{"formula": "Ti4VN4", "sg": "I4/m", "case": "(001) surface, 6.3 Å film", "xc": "DFT-PBEsol", "density of electronic states g(E) within roughly 0.2 eV on either side of the Fermi level [states/eV per atom]": 0.582, "spin polarisation of the electronic states near the Fermi level [%]": 10.18, "highest spin moment of any atom [Bohr magnetons]": 0.638}
{"formula": "orthorhombic CdAg2SiS4", "sg": "No. 31", "case": "W-on-Cd substitution, 1 of 4 replaced", "xc": "DFT-PBEsol", "total spin moment per cell [Bohr magnetons]": 1.926, "highest spin moment of any atom [Bohr magnetons]": 0.785}
{"formula": "orthorhombic Al2ZnAu2 (1 0 0) surface", "sg": "No. 59", "case": "10.7 Å slab", "xc": "SOGGA", "calculated E_g [eV]": 0.00}
{"formula": "orthorhombic NbAgCs2S4 (0 1 0) surface", "sg": "No. 70", "case": "7.0 Å slab", "xc": "HISS+SOC", "conduction band minimum below the vacuum level [eV]": 2.08}
{"formula": "CaCo2Si2", "sg": "I4/mmm", "case": "(100) surface, 11.5 Å film", "xc": "DFT-PBEsol", "vacuum work function [eV]": 4.15}
{"formula": "trigonal Zr4Sb2AsP (11-20) surface", "sg": "No. 164", "case": "3.8 Å slab", "xc": "DFT-HSE06", "calculated E_g [eV]": 0.00}
{"formula": "2H-molybdenum(IV) selenide", "case": "Ca-on-Mo substitution, x_Ca = 5.56%", "xc": "SOGGA11-X", "remark": "doubtful: the moment doesn't fit the electron count, so bands are partly filled on this k-mesh", "total spin moment per cell [Bohr magnetons]": 1, "highest spin moment of any atom [Bohr magnetons]": 0.209}
{"formula": "tetragonal Mn2SrBaO5", "sg": "No. 123", "case": "Zn-on-Mn substitution, 1 of 8 replaced", "xc": "DFT-PBEsol", "remark": "not the ground state", "density of electronic states g(E) within roughly 0.4 eV on either side of the Fermi level [states/eV per atom]": 0.209, "spin polarisation of the electronic states near the Fermi level [%]": 47.74, "total spin moment per cell [Bohr magnetons]": 26.89, "highest spin moment of any atom [Bohr magnetons]": 3.207}
{"formula": "chalcopyrite silver aluminum diselenide", "sg": "No. 122", "case": "Cd-on-Al substitution, 1 of 10 replaced", "xc": "DFT-r2SCAN", "a [angstrom]": 6.003, "cell parameter along the c axis [angstrom]": 11.06, "average nearest-neighbor distance at the 4-coordinate dopant site [angstrom]": 2.622, "relative change in volume per atom [%]": 1.189}
{"formula": "trigonal Al5GaN4P2", "sg": "No. 156", "case": "As-on-P substitution (next to 4 Al), 1 of 8 replaced", "xc": "DFT-r2SCAN", "calculated HOMO-LUMO gap [eV]": 0.000}
{"formula": "trigonal CdScCsCl6", "sg": "No. 149", "xc": "r²SCAN+SOC", "remark": "doubtful", "hole effective mass (harmonic mean over directions) [m₀]": 6.443}
{"formula": "Co2Pt3Ni", "sg": "P4/mmm", "case": "Fe substituting for Co (site 1 of 3), 25% Fe", "xc": "DFT-r2SCAN", "density of electronic states g(E) within roughly 0.4 eV on either side of the Fermi level [states/eV per atom]": 0.891, "spin polarisation of the electronic states near the Fermi level [%]": -63.32, "total spin moment per cell [Bohr magnetons]": 13.4, "highest spin moment of any atom [Bohr magnetons]": 3.288}
{"formula": "Ge4SiC", "sg": "I-4m2", "case": "neutral C vacancy, 30-atom cell", "xc": "AM05", "density of electronic states g(E) within roughly 0.4 eV on either side of the Fermi level [states/eV per atom]": 0.227}
{"formula": "orthorhombic CdCu2Nd2", "sg": "No. 65", "xc": "WC", "total magnetic moment per atom [μB per atom]": 1.56}
{"formula": "sodium titanium disulfide", "case": "(11-20) film, roughly 10 angstroms thick", "xc": "DFT-HSE06", "density of electronic states g(E) within roughly 0.2 eV on either side of the Fermi level [states/eV per atom]": 0.242}
{"formula": "Zr2SSe3", "sg": "Pmn21", "case": "sheet, 4 layers", "xc": "HSE06+D3", "cleavage energy E_cl [J/m²]": 0.25}
{"formula": "tetragonal Ni2PdSi2", "sg": "No. 127", "xc": "DFT-r2SCAN", "elastic stiffness c33 [GPa]": 254.7, "elastic stiffness c44 [GPa]": 64.44, "isotropic Poisson ratio (VRH)": 0.339, "longitudinal wave speed c_L in a polycrystal [km s⁻¹]": 6.204, "transverse sound velocity v_t of the polycrystalline aggregate [km s⁻¹]": 3.063, "Debye temperature from elastic constants [K]": 448.6}
{"formula": "K2PtCl6-type rubidium hexachlorohafnate", "case": "Te-on-Hf substitution, 1 of 4 replaced", "xc": "r²SCAN+D3(BJ)-ATM", "substitution energy [eV]": 7.29}
{"formula": "monoclinic OsLi3O4", "sg": "No. 12", "xc": "r²SCAN-L", "remark": "not the ground state", "total magnetic moment per atom [μB per atom]": 0.29}
{"formula": "tetragonal IrFeO4", "sg": "No. 109", "case": "Mn-on-Fe substitution, 1 of 4 replaced", "xc": "DFT-PBEsol", "substitution energy [eV]": -1.14}
{"formula": "tetragonal CsBrF", "sg": "No. 139", "xc": "PET-MAD-S 1.6 (machine-learned potential)", "modulus of rigidity (Hill average) [GPa]": 7.66, "Young's modulus E in the Hill approximation [GPa]": 20.43, "isotropic Poisson ratio (VRH)": 0.333, "longitudinal wave speed c_L in a polycrystal [km s⁻¹]": 2.719, "transverse sound velocity v_t of the polycrystalline aggregate [km s⁻¹]": 1.361, "Debye temperature from elastic constants [K]": 144.7}
{"formula": "rhombohedral GaMg3Ca2", "sg": "No. 166", "case": "neutral Ga on the Mg site, periodic cell with 24 atoms", "xc": "DFT (LDA)", "density of electronic states g(E) within roughly 0.4 eV on either side of the Fermi level [states/eV per atom]": 0.582}
{"formula": "rhombohedral MoAg2Br6", "sg": "No. 148", "case": "sheet, 2-layer", "xc": "DFT-HSE06", "remark": "doubtful", "conduction band minimum below the vacuum level [eV]": 6.58}
{"formula": "monoclinic SnHf3S8", "sg": "No. 10", "xc": "HLE16", "effective mass of electrons [m₀]": 0.58}